Calculated properties

* N transfer from adsorbed N₂O to the surface, leaving adsorbed NO, on Rh(111) already bearing 1.9 MeCp ligands per square nanometer, 1.57 nm² cell: r2SCAN+rVV10//rev-vdW-DF2 (remark: the same calculation in rev-vdW-DF2 missed its lab check on clean surfaces' barriers; the slab's lower magnetic state isn't used; the clean surface's cell may differ in width) change in apparent activation energy relative to the clean surface, both measured from the gas phase -0.06 eV